According to ωB97X, the neutral Te vacancy (site 4 of 5) in monoclinic CdHg3ZnTe5 [Cm] (calculated in a cell of 30 atoms) has a computed widest DOS gap near the Fermi level EF of 4.557 eV and a computed highest occupied to lowest unoccupied eigenvalue gap of 4.557 eV.
According to r2SCAN+SOC, a neutral Hf interstitial in Hf3Pd4Bi2Sb2 [Fmm2] (33-atom cell, from the pure elements) (remark: doubtful: it includes the strain energy of another functional's geometry) has a formation enthalpy of 1.06 eV.
According to PBEsol, UNi2In [Fm-3m] has a D(E) averaged from about 0.4 eV below to about 0.4 eV above EF of 1.629 states/eV per atom.
At the r2SCAN+rVV10 level, orthorhombic AgCoF4 [Cmmm] (remark: not the ground state) shows a maximum atom-resolved spin moment of 3.075 μB.
According to SOGGA, Co-site Al in hexagonal WCo [P63/mmc] (1/18 substitution) has a D(E) averaged from about 0.4 eV below to about 0.4 eV above EF of 0.917 states/eV per atom.
At the r2SCAN level, triclinic Sc5SiTe5 [P-1] shows an a-axis lattice constant of 5.803 Å, a b-axis length of 7.107 Å and a lattice constant c of 8.180 Å.
At the HSE06 level, the neutral Se self-interstitial in tetragonal zinc aluminum selenide [P-42m] (56-atom supercell, referenced to the pure elements) (remark: doubtful: it includes the strain energy of another functional's geometry) shows a formation enthalpy of 2.40 eV.
At the vdW-DF-cx level, monoclinic HgIrCl6 [C2] shows a D(E) averaged from about 0.2 eV below to about 0.2 eV above EF of 0.854 states/eV per atom and a maximum atom-resolved spin moment of 0.001 μB.
According to LDA, a neutral Al vacancy in Y2Sc3AlN6 [C2] (48-atom cell) (remark: doubtful: the moment doesn't fit the electron count, so bands are partly filled on this k-mesh) has a net spin magnetization integrated over the cell of 0.757 μB and a maximum atom-resolved spin moment of 0.210 μB.
At the PET-MAD-S 1.6 (machine-learned potential) level, monoclinic BaHCl2 [P2/m] shows a polycrystalline shear modulus in the Voigt-Reuss-Hill approximation of 13.01 GPa, a Hill-averaged Young's modulus of 34.56 GPa, a max. Γ phonon freq. (computed cell) of 4429 cm^-1, a VRH Poisson's ratio of 0.328, a longitudinal wave velocity of the polycrystalline aggregate of 3.821 km/s and a shear sound speed (polycrystalline) of 1.934 km/s.
At the OFR2 level, Pt-site Sb in trigonal ZrSnPtSe6 [P3m1] (1/4 substitution) shows a computed widest DOS gap near the Fermi level EF of 0.361 eV and a computed highest occupied to lowest unoccupied eigenvalue gap of 0.000 eV.
At the r2SCAN+D3(BJ) level, neutral antisite Au on the La sublattice (site 1 of 3) in orthorhombic La5Rh2Au [Fmmm] (calculated in a cell of 32 atoms) shows a D(E) averaged from about 0.4 eV below to about 0.4 eV above EF of 0.909 states/eV per atom.